Calculated properties

model 2 of the a-SiO2/a-InGaZnO4 interface with a nearby oxygen vacancy, 1.8 Å into the amorphous SiO2 from interface 1, total charge 0, reaction: Si-Si + HF → Si-F + H-Si / r2SCAN+rVV10 + transition-state theory with a kT/h prefactor (remark: one path at one site in one model; may include a change elsewhere in the stack; the reactants have a lower arrangement; not checked against measurements) / log10 of the zero-point-corrected forward rate per second (at 125 °C) 1.8 / log10 of the zero-point-corrected forward rate per second (at 400 °C) 6.5
gaseous Mo(C2H4)(CO), name: carbonyl(ethylene)molybdenum / ωB97X-D3(BJ) (remark: a ground state's spin is unsure) / Hirshfeld charge on the Mo atom 0.29 e / Hirshfeld charge on the ethylene ligand -0.23 e / Hirshfeld charge on the carbonyl ligand -0.06 e / Hirshfeld spin population on the Mo atom 3.64 / Hirshfeld spin population on the ethylene ligand -0.01 / Hirshfeld spin population on the carbonyl ligand 0.37
V_O containing one H in amorphous In_2Ga_1Zn_3O_x, mean across sites, E_F at CBM, reservoirs ½O2 and ½H2 / DFT-HSE06 (remark: a learned potential made the glass; not checked against measurements) / formation energy (charge +1) 2.87 eV
a-InGaZnO (In:Ga:Zn = 4:2:3), O atom (bonded to 3 In and 1 Ga at 1.92 to 2.24 Å), defect-free, melt-quenched sample 3 / r2SCAN with semicore states (remark: such values missed their lab check; a learned potential made the glass) / quadrupole coupling C_Q of ¹⁷O 1.68 MHz
ruthenium silicide (Ru2Si) [Pnma], freestanding nanowire (growth direction [001], diameter 0.45 nm), longitudinal transport at 300 K, one 9-atom Ru6Si3 unit per period / PBEsol on rescaled r2SCAN geometries (remark: not checked against measurements; partly reconstructed from the ideal cut) / ballistic conductance 1.19 G₀ / ballistic conductance per cross-sectional area 0.586 ×10¹⁵ S/m² / ratio to the bulk's ballistic conductance per area 1.07 / ratio to the bulk's conductivity (at the same constant relaxation time) 0.986 / share of the ballistic conductance in the majority spin channel 58 %
clean Si(100)-p(2×2) surface with asymmetric dimers, surface Si atom (bonded to 3 Si, and to F of the adsorbate; 0.3 Å below the adsorbate-free surface's top heavy atom) beside reacted HF (split into F (on Si) and H (on Si)), at a coverage of 0.85/nm² / HSE06 ΔSCF on r2SCAN+rVV10 geometries (remark: other products may be lower) / core-level Si 2p3/2 binding energy (from the vacuum level of the adsorbate-free surface, calibrated to one measured line) 105.61 eV / core-level Si 2p3/2 binding-energy shift (relative to the substrate's own line) 1.32 eV
amorphous InGaZnO4 surface with an OH density of 6.9 nm⁻², reaction O-TaCl4* + H2O → O-TaCl3(OH)* + HCl (co-reactant's ligand exchange; following O-H* + TaCl5 → O-TaCl4* + HCl; the grafted Ta is bonded to one O and one OH of the surface), 1.16 nm² supercell / r2SCAN+rVV10 (remark: this method missed its lab check on barriers; a higher saddle may lie on the way; one patch of a glass that a learned potential made; other bonds change too) / activation barrier (from the adsorbed state) 1.29 eV / overall barrier (largest rise from any state to a later one, desorption included) 1.32 eV
PF5 adsorbed on bare Cu(111), coverage 1.14 per nm², intact / vdW-DF2 (remark: the same calculation in r2SCAN+rVV10 missed its lab check) / adsorption energy (negative if bound) -0.21 eV